* Mn₃As [Cmcm], j: 1.0, double counting: fixed, bands: r2scan, kelvin: 600: r2SCAN+DMFT at 600 K with J = 1 eV and a fixed double counting resistivity's change with a tenth of the assumed scattering rate 0.00 %, paramagnet's power factor at 600 K by DMFT 0.6 μW/(cm K²), paramagnet's electronic thermal conductivity at 600 K by DMFT 5.1 W/(m K)
* Mn5Fe5Ga2 [C2/m]: r2SCAN+DMFT at 600 K with a fixed double counting resistivity's change with a tenth of the assumed scattering rate 3 %, paramagnet's power factor at 600 K by DMFT 0.0 μW/(cm K²), paramagnet's electronic thermal conductivity at 600 K by DMFT 11.3 W/(m K)
* Fe₄Zn₅ [I4/mmm]: r2SCAN+DMFT at 600 K with a fixed double counting resistivity's change with a tenth of the assumed scattering rate 5 %, paramagnet's power factor at 600 K by DMFT 0.3 μW/(cm K²), paramagnet's electronic thermal conductivity at 600 K by DMFT 9.4 W/(m K)
* alpha-Fe₆Ga₅: r2SCAN+DMFT at 600 K with a fixed double counting resistivity's change with a tenth of the assumed scattering rate 2 %, paramagnet's power factor at 600 K by DMFT 0.1 μW/(cm K²), paramagnet's electronic thermal conductivity at 600 K by DMFT 8.4 W/(m K)
* VMnGa₅ [Cmmm]: r2SCAN+DMFT at 600 K with a fixed double counting resistivity's change with a tenth of the assumed scattering rate 3 %, paramagnet's power factor at 600 K by DMFT 0.0 μW/(cm K²), paramagnet's electronic thermal conductivity at 600 K by DMFT 7.8 W/(m K)
* fcc ruthenium metal: r2SCAN+DMFT at 600 K with a fixed double counting resistivity's change with a tenth of the assumed scattering rate 87 %
* D03-ordered triiron aluminide, u: 2.5, j: 0.1, double counting: fixed, bands: r2scan, kelvin: 600: r2SCAN+DMFT at 600 K with U = 2.5 eV, J = 0.1 eV and a fixed double counting resistivity's change with a tenth of the assumed scattering rate 61 %
* MnCoGa [P4/mmm], double counting: fixed, bands: r2scan, kelvin: 600: r2SCAN+DMFT at 600 K with a fixed double counting resistivity's change with a tenth of the assumed scattering rate 3 %, paramagnet's power factor at 600 K by DMFT 0.0 μW/(cm K²), electrons' thermal conductivity at 600 K by DMFT 7.33 W/(m K)
* Nb₂Mn₃Ir [P6₃/mmc]: r2SCAN+DMFT at 600 K with a fixed double counting resistivity's change with a tenth of the assumed scattering rate 49 %
* GdYCo₄B₄ [P4/mmm]: r2SCAN+DMFT at 600 K with a fixed double counting resistivity's change with a tenth of the assumed scattering rate 88 %
* Nb₂Mn₃Co [P6₃/mmc], j: 0.97, double counting: fixed, bands: r2scan, kelvin: 600: r2SCAN+DMFT at 600 K with J = 0.97 eV and a fixed double counting resistivity's change with a tenth of the assumed scattering rate 8 %, paramagnet's power factor at 600 K by DMFT 0.1 μW/(cm K²), paramagnet's electronic thermal conductivity at 600 K by DMFT 13.9 W/(m K)
* Nb₄N₅ [I4/m], double counting: following, bands: pbesol, kelvin: 600: PBEsol+DMFT at 600 K resistivity's change with a tenth of the assumed scattering rate 87 %
* Fe₅Ni₄ [I4/mmm], double counting: fixed, bands: r2scan, kelvin: 600: r2SCAN+DMFT at 600 K with a fixed double counting resistivity's change with a tenth of the assumed scattering rate 6 %, paramagnet's power factor at 600 K by DMFT 0.1 μW/(cm K²), paramagnet's electronic thermal conductivity at 600 K by DMFT 17.9 W/(m K)
* SmMn₂ [Cmcm]: r2SCAN+DMFT at 600 K with a fixed double counting resistivity's change with a tenth of the assumed scattering rate 3 %, paramagnet's power factor at 600 K by DMFT 0.2 μW/(cm K²), paramagnet's electronic thermal conductivity at 600 K by DMFT 10.2 W/(m K)
* HfMn₆GaSn₅ [P6̄m2]: r2SCAN+DMFT at 600 K with a fixed double counting resistivity's change with a tenth of the assumed scattering rate 1 %, paramagnet's power factor at 600 K by DMFT 0.0 μW/(cm K²), paramagnet's electronic thermal conductivity at 600 K by DMFT 6.7 W/(m K)
* layered perovskite distrontium ruthenate [I4/mmm]: r2SCAN+DMFT at 600 K resistivity's change with a tenth of the assumed scattering rate 37 %, paramagnet's electronic thermal conductivity at 600 K by DMFT 6.1 W/(m K)
* Heusler Co2MnGa [Fm-3m], j: 0.5, double counting: fixed, bands: r2scan, kelvin: 600: r2SCAN+DMFT at 600 K with J = 0.5 eV and a fixed double counting resistivity's change with a tenth of the assumed scattering rate 17 %, paramagnet's power factor at 600 K by DMFT 1.5 μW/(cm K²), paramagnet's electronic thermal conductivity at 600 K by DMFT 7.8 W/(m K)
* FeIr [P-6m2]: r2SCAN+DMFT at 600 K with a fixed double counting resistivity's change with a tenth of the assumed scattering rate 39 %, paramagnet's electronic thermal conductivity at 600 K by DMFT 41.1 W/(m K)
* Bi₅Ru₂O₁₂ [C2/m], j: 0.9, double counting: following, bands: r2scan, kelvin: 600: r2SCAN+DMFT at 600 K with J = 0.9 eV resistivity's change with a tenth of the assumed scattering rate 10 %, paramagnet's electronic thermal conductivity at 600 K by DMFT 0.3 W/(m K)
* L21 Fe₂TiGa: r2SCAN+DMFT at 600 K with a fixed double counting resistivity's change with a tenth of the assumed scattering rate 72 %
* Fe₅Ga₂Si [R3̄m], j: 0.3, double counting: fixed, bands: r2scan, kelvin: 600: r2SCAN+DMFT at 600 K with J = 0.3 eV and a fixed double counting resistivity's change with a tenth of the assumed scattering rate 71 %
* Fe5Si3 [P63/mcm]: r2SCAN+DMFT at 600 K with a fixed double counting resistivity's change with a tenth of the assumed scattering rate 13 %, electrons' thermal conductivity at 600 K by DMFT 7.37 W/(m K)
* Co2GaAl [P4/mmm]: r2SCAN+DMFT at 600 K with a fixed double counting resistivity's change with a tenth of the assumed scattering rate 84 %
* Fe5B3 [I4/mcm]: r2SCAN+DMFT at 600 K with a fixed double counting resistivity's change with a tenth of the assumed scattering rate 13 %, paramagnet's electronic thermal conductivity at 600 K by DMFT 16.5 W/(m K)